First-principles data

NbP2 [No. 12] by DFT (PBE) (remark: doubtful: it includes the strain energy of another functional's geometry) => formation energy -0.7 eV per atom
Bi2ScAlO6 [No. 123] by r2SCAN meta-GGA => formation energy -2.2 eV per atom
Bi5Sb3Se12 [No. 6] by r2SCAN meta-GGA => formation energy -0.4 eV per atom
MnFePtNi [No. 47] by DFT (PBEsol) (remark: doubtful: it includes the strain energy of another functional's geometry) => formation energy -0.1 eV per atom